InGa5N6 [P31m], (10-10) surface, 9.7 Å film
functional: PBEsol
γ_surf: 1.8 J/m^2

Cd2Mg5Zn3Te10 [Pm]
functional: PBEsol
calculated density: 4.736 g/cm^3
mean nearest-neighbour (NN) spacing: 2.711 angstrom
cell length a: 7.792 angstrom
unit-cell edge length b: 4.475 angstrom
cell parameter along the c axis: 18.48 angstrom
lattice angle β of the conventional cell: 98.44 deg

TaNb4CN4 [P-6m2], S substituting for N (next to 6 Nb), 1 in 16
functional: PBE
density of states within about 0.4 eV of the Fermi energy: 0.254 states/eV per atom

silicon(IV) oxide [C222_1]
functional: HSE06@PBE
calculated band gap E_g: 7.5 eV
experiment: SiO2 (phase not stated): band gap 9.0 eV (300 K)